Simulation summary

1. Sc₂GeSb₂Te₇ [P3̄m1, trigonal], P substituting for Te (P_Te) (next to 3 Sc), 1 of 21 replaced: rVV10 (remark: doubtful) substitution energy E_sub 1.01 eV
2. Nb₃Mo₃PtAl [R3, rhombohedral], Pb substituting for Al (Pb_Al), 1 of 4 replaced: PBEsol substitution energy E_sub 1.74 eV